DFT-LDA predicts that neutral antimony on the gallium site (site 2 of 4) in InGa4AlSb6 [Pm, No. 6] (vs. pure elements, 24 atoms/cell) (remark: doubtful: it includes the strain energy of another functional's geometry) has a defect formation enthalpy ΔHf of 1.34 eV.
MACE-MPA-0 (machine-learned potential) predicts that Nb2Pt [I4/mcm] has a Voigt–Reuss–Hill shear modulus of 62.23 GPa, a Hill-averaged Young's modulus of 170.3 GPa, a second-order elastic constant C11 of 312.9 GPa, a second-order elastic constant C12 of 220.8 GPa, a second-order elastic constant C13 of 134.8 GPa and a second-order elastic constant C33 of 341.3 GPa.
GGA-PBEsol gives the (11-20) surface plane of PtCuAl3 [P3m1, No. 156] (t_film = 8.4 Å) a vacuum work function of 4.71 eV.
GGA-PBEsol gives a neutral nickel vacancy in V2CoNiSi2 [R-3m, No. 166] (vs. pure elements, 24 atoms/cell) a defect formation enthalpy ΔHf of 0.49 eV.